DFT results

We ran r2SCAN, for its lowest face on orthorhombic Nb2BN (space group Cmcm) and found that its surface formation energy per unit area is 1.69 J/m2 and its workfunction ϕ is 2.85 eV.

When CaGe(PO4)2 (space group C2/c) is calculated with an estimate of Ce³⁺'s light (r2SCAN+U ΔSCF and a learned potential's force constants), the predicted Stokes shift ΔS of the Ce³⁺ activator is 0.14 eV and the est. emission FWHM per band (Ce³⁺ doublet, 300 K) is 152 meV.

We ran r²SCAN on trigonal FeCo4Al (space group P3m1) and found that its ΔHf is -0.23 eV atom⁻¹.

When tetragonal Ti4VGe3 (space group I4/mcm) is calculated with r²SCAN, the net magnetic moment μ is 0.00 μ_B/atom.